At the HSE06 level, Hf4As8O27 [P1] shows a calculated lowest direct bandgap of 4.96 eV and a calculated band-gap energy (incl. SOC) of 4.90 eV.
According to the study of adsorption in HSE06 (starting from r²SCAN+rVV10's structures), the (110) surface of AgBe2AlTe4 [I-4] (slab: large) has a ΔE_ads(CO) at the HSE06 level of -0.79 eV.
According to r2SCAN, Lu12Zr11PO41N [Cm] has a formation energy per atom of -3.57 eV atom⁻¹.
At the r2SCAN level, the (001) surface of La2RuRhGe2 [P-4m2] shows a surface energy of 0.44 J/m2.
At the r2SCAN level, the tantalum oxide Ta2O5 [I-4m2] shows a formation energy per atom of -3.03 eV atom⁻¹. In the lab, Ta2O5 (phase not stated) shows a formation enthalpy of -2090 kJ/mol (298 K).
At the r²SCAN+rVV10 level, the (0001) face of Li3Ir intermetallic [P-6m2] shows a work function of 2.46 eV.
At the r2SCAN level, CaNi3Rh2 [P6/mmm] shows a ρ of 7.85 g/cc, a crystal binding energy relative to isolated atoms of 4.58 eV atom⁻¹ and a N(EF) of 1.154 per eV per atom.
At the r2SCAN level, the bismuth zirconium nitride Bi2Zr9N6 [P-31m] shows an atomic volume of 16.4 Å^3/atom.